First-principles data

When a (10-10)-oriented MgYAl surface (space group P6_3/mmc, no. 194) (4.4 Å film) is calculated with r²SCAN, the E_vac − EF is 3.10 eV.
We ran PBEsol on Ti8Al2C3NO2 (space group Cm, no. 8) and found that its heat of formation is -1.47 eV/atom.
When the neutral Va_{Pd} defect in Mg3YPd4 (space group P4/mmm, no. 123) (32-atom cell) is calculated with SCAN, the electronic density of states near the Fermi level (within about 0.4 eV) is 0.383 states/eV per atom.
We ran r²SCAN on a neutral Al vacancy in a sheet of AlOCl (24-atom cell) and found that its maximum site-projected spin moment is 0.913 μ_B.
When Se substituting for As (site 6 of 6) in Ga8PAs6Sb (space group Pm) (1 in 12) is calculated with r²SCAN, the lattice parameter along the a axis is 7.015 Å, the unit-cell edge length b is 4.064 Å, the c-axis lattice parameter is 13.36 Å, the mean distance between the dopant and its 4 nearest neighbours is 2.587 Å and the change in average atomic volume is 1.353 %.
When the (11-20) surface of InGa3AsSb3 (space group R3m) (4.3 Å film) is calculated with PBEsol, the surface formation energy is 0.40 J m⁻².
We ran PBEsol on a (110)-oriented Mn5FeCo4 surface (space group P4/mmm, no. 123) (7.9 Å film) (remark: doubtful) and found that its magnetization M is 1.76 Bohr magnetons per atom.
When BaMnIrAs2 (space group I-4m2) is calculated with r²SCAN (remark: not the ground state), the volume is 21.7 Å^3/atom.
We ran PET-MAD-S 1.6 (machine-learned potential) on the neutral H_{i} defect in Sc3RuGa2Al3 (space group P31m, no. 157) (27-atom cell, from the pure elements) (remark: doubtful: a label or description may not fit the structure that was computed) and found that its energy of formation is -0.15 eV.
When the (100) surface of Co8Sn (space group I4/mmm) (11.3 Å film) is calculated with r²SCAN, the surface formation energy is 2.37 J m⁻².
We ran r²SCAN on the Sb_{Ge} defect in Ti4AlGeC2 (space group P-6m2, no. 187) (1 in 4) and found that its substitution energy is 0.51 eV.
When the Hf_{Sc} defect (16-fold site) in Sc3Pt7Si4 (space group P-1, no. 2) (1 in 6) is calculated with HISS, the electronic density of states near the Fermi level (within about 0.4 eV) is 0.273 states/eV per atom.